Calculated properties

[r2SCAN meta-GGA] Li2BeSiC2 in I-42d: net magnetization = 0.00 Bohr magnetons per atom
[r2SCAN meta-GGA] WMoO6 in P2_1/c, No. 14, (001) surface: E_vac − E_VBM = 8.08 eV
[r2SCAN meta-GGA] Ho2Rh12As7 in P-3, No. 147: B_0 = 190 GPa
[r2SCAN meta-GGA] SnGe25Si14 in P-4, No. 81, (111) surface (remark: may be polar): surface energy per unit area = 1.24 J/m^2
[r2SCAN meta-GGA] TiAg2Au in P4/nmm, No. 129, (110) surface: E_vac − E_F = 4.47 eV
[HSE06 hybrid DFT] WMoTe4 in Pmma: calculated minimum direct band gap = 1.15 eV, calculated band gap including spin-orbit coupling = 0.97 eV
[r²SCAN+U+rVV10] SrV2F12 in C2/c, No. 15: volume = 13.0 A^3/atom
[r2SCAN meta-GGA] NbFeSi2 in Pbam, (001) surface: surface energy per unit area = 2.00 J/m^2
[r2SCAN meta-GGA] Dy2Ru2GaSi3 in P2_1/m, No. 11: heat of formation = -0.88 eV/atom
[r2SCAN meta-GGA] Ba2PbMoO6 in Cmc21, (010) surface: surface energy per unit area = 0.28 J/m^2
[r²SCAN+U] Sr2Cu(AsO4)2 in C2/m, No. 12: site magnetic moment (max.) = 0.71 μB, net magnetization = 0.00 T, energy change from FM to the most stable non-FM ordering = -10 meV per magnetic atom
[HSE06 hybrid DFT] SnV2I6 in R3m: calculated minimum direct band gap = 2.75 eV
[r2SCAN meta-GGA] Tc2Ga3Si in P4mm, No. 99, (001) surface: surface energy per unit area = 1.05 J/m^2
[r2SCAN meta-GGA] CaGd2ThS6 in Pmn2_1, No. 31 (remark: the magnetic order is undecided): net magnetization = 0.00 Bohr magnetons per atom
[r2SCAN meta-GGA] CsNa3LiCa2Lu9O18 in Cm, No. 8: shear modulus = 30 GPa, elastic modulus (E) = 79 GPa
[r2SCAN meta-GGA] Th3Pd2Ge4 in C2/m, No. 12: shear modulus = 56 GPa, elastic modulus (E) = 145 GPa